Pd5Au2Zn2 (C2/m, no. 12) by r2SCAN+SOC → volume 15.1 Å³ per atom
In4N2PSb (Cm, no. 8) by r²SCAN → volume 22.1 Å³ per atom
SnPbGe3Si (Cm) by r²SCAN → volume 27.0 Å³ per atom
PtNi2B (Cmcm, no. 63) by mBEEF → volume 10.2 Å³ per atom